With r2SCAN, we obtain for Si5Ge4Sn [Imm2, no. 44] (uniaxial [001] strain of +1.2%) an E_strained − E_unstrained of 1.068 meV per atom and a σ_uniaxial (tensile > 0) of 1.347 GPa. Calculations on Ga4AlAs3Sb2 [Imm2, no. 44] ((100) plane strained biaxially by -0.75%) with PBEsol yield an E_strained − E_unstrained of 1.263 meV per atom and an average in-plane normal stress (+ tensile, − compressive) of -1.003 GPa. With SevenNet-l3i5 (machine-learned potential), we obtain for UPtIn [P-62m] (+4.5% biaxial strain in the (10-10) plane) an E_strained − E_unstrained of 27.97 meV per atom and an average in-plane normal stress (+ tensile, − compressive) of 4.315 GPa. With PET-OMat-S (machine-learned potential), we obtain for Ta7V [Pmmm] (+1.6% biaxial strain in the (100) plane, other dimensions held) an E_strained − E_unstrained of 10.94 meV per atom and an average in-plane normal stress (+ tensile, − compressive) of 5.955 GPa. Calculations on intermetallic Sc8Cd3Ag [C2/m, no. 12] (shear strain of +2.25% between the [010] and [100] directions) with PET-OMAD-S (machine-learned potential) yield an E_strained − E_unstrained of 1.009 meV per atom and a τ_shear of 0.659 GPa. With r2SCAN, we obtain for MgZnO2 [C2/m] (-3% biaxial strain in the (001) plane) an E_strained − E_unstrained of 21.54 meV per atom and an average in-plane normal stress (+ tensile, − compressive) of -12.50 GPa. With PET-MAD-S 1.6 (machine-learned potential), we obtain for foordite (SnNb2O6) (-3.6% [100] uniaxial strain, lateral dimensions fixed) an E_strained − E_unstrained of 9.534 meV per atom and a σ_uniaxial (tensile > 0) of -6.612 GPa. With r2SCAN+D3(BJ), we obtain for C6H18N8O6S2 [P-1] (-3.6% biaxial strain in the (001) plane) an E_strained − E_unstrained of 2.872 meV per atom and an average in-plane normal stress (+ tensile, − compressive) of -1.515 GPa. Calculations on WGeO4 [Pnna, no. 52] ((001) plane strained biaxially by -1%) with PBEsol yield an E_strained − E_unstrained of 1.635 meV per atom and an average in-plane normal stress (+ tensile, − compressive) of -1.861 GPa. Calculations on Ti6CoPt [I4/mmm] (+2% biaxial strain in the (001) plane) with MACE-MPA-0 (machine-learned potential) yield an E_strained − E_unstrained of 4.982 meV per atom and an average in-plane normal stress (+ tensile, − compressive) of 2.633 GPa. With GFN1-xTB (tight binding), we obtain for indium gallium arsenide (In2Ga3As5) [Imm2, no. 44] ((001) plane strained biaxially by +3%) an E_strained − E_unstrained of 9.714 meV per atom and an average in-plane normal stress (+ tensile, − compressive) of 2.040 GPa. With MACE-MPA-0 (machine-learned potential), we obtain for intermetallic Nb5Pb [Cmmm, no. 65] ((010) plane strained biaxially by +1%) an E_strained − E_unstrained of 2.834 meV per atom and an average in-plane normal stress (+ tensile, − compressive) of 2.335 GPa. Calculations on Ti4IrCo [P4/mmm] (+3.6% shear strain between [100] and [001]) with SevenNet-0 (machine-learned potential) yield an E_strained − E_unstrained of 2.834 meV per atom and a τ_shear of 1.677 GPa. With r2SCAN+D3(BJ), we obtain for BiZnPTe [R-3m] (+1% biaxial strain in the (0001) plane) an E_strained − E_unstrained of 1.679 meV per atom and an average in-plane normal stress (+ tensile, − compressive) of 1.049 GPa. With SevenNet-0 (machine-learned potential), we obtain for intermetallic Co2Al5 [P6_3/mmc, no. 194] ((11-20) plane strained biaxially by -0.8%) an E_strained − E_unstrained of 0.737 meV per atom and an average in-plane normal stress (+ tensile, − compressive) of -1.071 GPa. With HSE06, we obtain for intermetallic RuAl2 [I4/mmm, no. 139] (uniaxial [001] strain of +0.5%) an E_strained − E_unstrained of 0.219 meV per atom and a σ_uniaxial (tensile > 0) of 1.158 GPa. With PET-OMat-S (machine-learned potential), we obtain for Hf2OCl5 [I4/mmm] (-2% biaxial strain in the (001) plane) an E_strained − E_unstrained of 10.23 meV per atom and an average in-plane normal stress (+ tensile, − compressive) of -3.157 GPa. Calculations on CdGa4Sb4Se [R3m, no. 160] (+1.6% biaxial (0001) strain at constant perpendicular cell length) with PBEsol yield an E_strained − E_unstrained of 5.050 meV per atom and an average in-plane normal stress (+ tensile, − compressive) of 1.856 GPa. With r2SCAN+rVV10, we obtain for GeSb4S7 [P-3m1, no. 164] ((0001) plane strained biaxially by +0.75%) an E_strained − E_unstrained of 0.905 meV per atom and an average in-plane normal stress (+ tensile, − compressive) of 0.867 GPa. Calculations on Ti3NiS6 [R-3] (+3% uniaxial strain along [1-100]) with PET-OMAD-S (machine-learned potential) yield an E_strained − E_unstrained of 5.360 meV per atom and a σ_uniaxial (tensile > 0) of 3.607 GPa. With PET-OMat-S+D3(BJ) (machine-learned potential), we obtain for C2Cl4N3P [Cmcm, no. 63] (uniaxial [001] strain of -3%) an E_strained − E_unstrained of 1.654 meV per atom and a σ_uniaxial (tensile > 0) of -1.036 GPa. Calculations on Cs3K2AuBi2 [R-3m] (+1.8% shear strain between [0001] and [11-20]) with PET-OMat-S (machine-learned potential) yield an E_strained − E_unstrained of 0.139 meV per atom and a τ_shear of 0.058 GPa. Calculations on CrPt4 [P-1] (-3.6% biaxial strain in the (100) plane, other dimensions held) with MACE-MPA-0 (machine-learned potential) yield an E_strained − E_unstrained of 71.67 meV per atom and an average in-plane normal stress (+ tensile, − compressive) of -23.48 GPa. With PET-OMAD-S (machine-learned potential), we obtain for Sc2Al [P63/mmc] (+1% biaxial strain in the (10-10) plane, other dimensions held) an E_strained − E_unstrained of 1.956 meV per atom and an average in-plane normal stress (+ tensile, − compressive) of 1.548 GPa.